Q: What does PBEsol give for tetragonal ordered Sn0.5Ge0.5Se2 (101) (space group P-42c, no. 112) (15.1 Å slab)?
A: The surface energy is 0.3 J m-2.

Task: estimate the EAM (force field) result for 4H-elemental silver (10-11) (11.4 Å slab).
Answer: surface energy 0.7 J m-2
In the lab, Ag (Fm-3m) shows a mean surface energy of 1.14 J/m² (crystal-vapor).

Q: What does MS-B86bl give for tetragonal BeGeSb2 (110) (space group I-42d, no. 122) (6.2 Å slab) (remark: doubtful: it includes the strain energy of another functional's geometry)?
A: The surface energy is 0.7 J m-2.

Q: What does PET-OMat-S (machine-learned potential) give for the (101) surface of Pt3Ga (space group I4/mcm) (4.5 Å film)?
A: The surface energy is 1.3 J m-2.